## NaZnP in P4/nmm, +1.5% uniaxial strain along [001]
PBE results
calculated direct band gap: 0.923 eV